When Re<sub>3</sub>P in I-42m, no. 121 is calculated with GGA-PBE, the modulus of rigidity (G) is 77 GPa and the Young modulus is 212 GPa.
We ran r²SCAN on Li<sub>4</sub>Eu<sub>2</sub>InSb in R-3m, no. 166 and found that its modulus of rigidity (G) is 23.2 GPa and its Young modulus is 56 GPa.